Simulation summary

HfO2:Ce (Pca2₁, Ce on 6.25% of cation sites), +3% biaxial strain relative to the polar phase's (001) plane, lowest-energy orientation for this phase, one Hf30Ce2O64 SQS cell by r2SCAN+rVV10 -> effective coordination number of Ce 6.6, mean bond length of Ce 2.279 Å, effective coordination number of Hf 6.5, mean bond length of Hf 2.141 Å, effective coordination number of O 3.3, mean bond length of O 2.147 Å